First-principles data

Calculations on the gas-phase dissociation B(vinyl)Cl2 → BCl2 + C2H3 with ωB97M-V//ωB97X-D3(BJ) (remark: not checked against measurements) yield a bond dissociation energy (BDE) at 0 K of 5.06 eV. Calculations on the dissociation of C2F3Br into CF2CBr and F in the gas phase (parent molecule: bromotrifluoroethylene) with ωB97M-V//ωB97X-D3(BJ) (remark: not checked against measurements) yield a bond dissociation energy (BDE) at 0 K of 5.07 eV. Calculations on the dissociation of InBr2 into InBr and Br in the gas phase with ωB97M-V//ωB97X-D3(BJ) (remark: not checked against measurements) yield a bond dissociation energy (BDE) at 0 K of 1.39 eV. Calculations on the gas-phase dissociation InH2(NEtMe) → InH(NEtMe) + H with B2GP-PLYP-D3(BJ)//ωB97X-D3(BJ) (remark: not checked against measurements) yield a bond dissociation energy (BDE) at 0 K of 2.94 eV. Calculations on the dissociation of Ta(CF3)Cl4 into Ta(CF3)Cl3 and Cl in the gas phase with ωB97M-V//ωB97X-D3(BJ) (remark: not checked against measurements) yield a bond dissociation energy (BDE) at 0 K of 3.64 eV. Calculations on gas-phase Si(SiCl3)Cl2 fragmentation yielding SiCl2 and SiCl3 with r²SCAN-D4//ωB97X-D3(BJ) (remark: not checked against measurements) yield a bond dissociation energy (BDE) at 0 K of 1.66 eV. With CCSD(T)//ωB97X-D3(BJ), we obtain for gas-phase AsH2(NH2) fragmentation yielding AsH2 and NH2 (remark: not checked against measurements) a bond dissociation energy (BDE) at 0 K of 2.68 eV. Calculations on gas-phase TaCl3(OH) fragmentation yielding TaCl3 and OH with PBE0-D3(BJ)//ωB97X-D3(BJ) (remark: not checked against measurements; a ground state's spin is unsure) yield a bond dissociation energy (BDE) at 0 K of 4.85 eV. With B2GP-PLYP-D3(BJ)//ωB97X-D3(BJ), we obtain for the gas-phase dissociation Hf(iPr)(OMe)3 → Hf(iPr)(OMe)2 + OCH3 (remark: not checked against measurements) a bond dissociation energy (BDE) at 0 K of 5.49 eV. Calculations on the dissociation of PH2(SH) into PH(SH) and H in the gas phase with B2GP-PLYP-D3(BJ)//ωB97X-D3(BJ) (remark: not checked against measurements) yield a bond dissociation energy (BDE) at 0 K of 3.09 eV. Calculations on the gas-phase dissociation In(C5Me5) → In + C5Me5 with B2GP-PLYP-D3(BJ)//ωB97X-D3(BJ) (remark: not checked against measurements) yield a bond dissociation energy (BDE) at 0 K of 3.09 eV. Calculations on the gas-phase dissociation VOBr2 → VOBr + Br with r²SCAN-D4//ωB97X-D3(BJ) (remark: not checked against measurements) yield a bond dissociation energy (BDE) at 0 K of 3.89 eV. Calculations on the dissociation of VOBr3 into VBr3 and O in the gas phase with r²SCAN-D4//ωB97X-D3(BJ) (remark: not checked against measurements; the double hybrid and the other functionals disagree) yield a bond dissociation energy (BDE) at 0 K of 6.16 eV. Calculations on the gas-phase dissociation GeHFCl → GeFCl + H with B2GP-PLYP-D3(BJ)//ωB97X-D3(BJ) (remark: not checked against measurements) yield a bond dissociation energy (BDE) at 0 K of 1.11 eV. Calculations on the gas-phase dissociation Ru(C2Me2)(CO)3 → Ru(CO)3 + MeC≡CMe (C2Me2: 2-butyne) with PBE0-D3(BJ)//ωB97X-D3(BJ) (remark: not checked against measurements) yield a bond dissociation energy (BDE) at 0 K of 2.00 eV. Calculations on the dissociation of CF3CN into CF2CN and F in the gas phase (parent molecule: trifluoroacetonitrile) with CCSD(T)//ωB97X-D3(BJ) (remark: not checked against measurements) yield a bond dissociation energy (BDE) at 0 K of 5.07 eV.